Computed values

* double perovskite OsFeCa2O6: HSE06 largest spin moment on one atom 4.183 μB
* MnSr3N3(0001) (P63/m, no. 176), 13.0 Å thick film: HISS largest spin moment on one atom 1.764 μB